DFT (PBEsol) predicts that tetragonal germanium oxide has a density of 6.164 g/cm³, a mean distance to the nearest neighbour of 1.883 Å, a lattice constant a of 4.422 Å, a lattice constant c of 2.883 Å and a shortest distance from Ge to another atom of 1.883 Å. In the lab, it shows a density of 6.28 g/cm³ (argutite, from X-ray cell) and a = 4.395, c = 2.852 Å (argutite (tetragonal)).
AM05 gives Ca4PdO6 (R-3c) (-1.2% biaxial strain in the (0001) plane) a theoretical smallest direct gap of 1.808 eV.
GW (G0W0 from PBEsol) predicts that cubic BaTiO3 (Pm-3m) (+2% biaxial strain in the (111) plane, other dimensions held) has a theoretical smallest direct gap of 2.988 eV. As measured, unstrained BaTiO3 (Pm-3m) has a band gap of 3.41 eV (thermal gap from high-temperature equilibrium conductivity (above 600 C), conductivity minimum vs PO2).
BKS (force field) gives SiO2 (C2) (-2% uniaxial strain along [010]) an energy relative to the unstrained cell of 1.540 meV/atom and a uniaxial stress, positive in tension of -1.355 GPa.
DFT-LDA gives InAl4As4Sb (Imm2) (+2.4% uniaxial strain along [100]) a volume of 25 Å³ per atom.
MACE-MPA-0 (machine-learned potential) predicts that trigonal AlTi<sub>2</sub>Y<sub>3</sub>O<sub>9</sub> (#164) (remark: without LO-TO splitting) has a top optical phonon of 802 cm⁻¹.
PBE+D3 predicts that LiCl (Pm-3m) has a theoretical band gap of 4.4 eV. In the lab, LiCl (rock salt, Fm-3m) shows a band gap of 9.4 eV (mostly low-temperature values).
DFT (PBEsol) predicts that trigonal NbTa<sub>2</sub>N<sub>3</sub> (#156) has a volume of 13 Å³ per atom.
optB86b-vdW gives a sheet of HfPt3Se8 (+0.8% biaxial strain in its plane) an ionization potential of 5.5 eV.
PET-OMat-S (machine-learned potential) predicts that monoclinic In<sub>2</sub>B<sub>2</sub>P<sub>3</sub>As (#6) has a volume of 19 Å³ per atom.
r2SCAN meta-GGA predicts that a 2D form of Hf2 S2 Se1 Te1 (+1% biaxial strain in its plane) has a hole mass (harmonic mean over directions) of 0.245 m_e, an energy relative to the unstrained cell of 2.067 meV/atom and a mean in-plane stress, positive in tension of 0.861 N/m.
GFN1-xTB (tight binding) predicts that W (Im-3m) has a bulk modulus of 283 GPa. In the lab, W (Im-3m) shows a bulk modulus of 299 GPa (single crystal, from elastic constants).